| Compound | Symmetry | Theory | Total magnetic moment per atom [Bohr magnetons per atom] |
|---|---|---|---|
| RbAlSi$_2$Te$_6$ | P1 | r²SCAN+rVV10 | 0.00 |
| HgV$_2$O$_6$ | C2/m | DFT (r2SCAN) | 0.00 |
| Ba3La2Ge3 | P63/mcm | DFT (PBE) | 0.00 |
| CaGeN2 | Pna21 | DFT (PBEsol) | 0.00 |
| RaPt$_2$P | P4/nmm | r²SCAN+rVV10 | 0.00 |
| KCdF$_3$ | P4/mbm | DFT (r2SCAN) | 0.00 |
| TiOF$_2$ | P4mm | r²SCAN+rVV10 | 0.00 |
| In3Cr5O12 | R3 | r²SCAN+U | 0.75 |
| K$_3$Li$_3$Be$_5$F$_{16}$ | P$\bar{1}$ | r²SCAN+rVV10 | 0.00 |
| Sc2NSe | P63/mmc | DFT (r2SCAN) | 0.00 |
| Ca4BiAsI2 | #166 | DFT (PBEsol) | 0.00 |
| Tl$_2$Sr$_2$U$_3$O$_{12}$ | R$\bar{3}$m | DFT (r2SCAN) | 0.00 |
| 1T'''-MoS$_2$ | - | r²SCAN+rVV10 | 0.00 |
| NaAgBr$_2$ | Pmmn | DFT (r2SCAN) | 0.00 |
| SrPt$_2$Ge$_2$ | P4/nmm | DFT (r2SCAN) | 0.00 |
| CuI$_7$ | P1 | r²SCAN+rVV10 | 0.00 |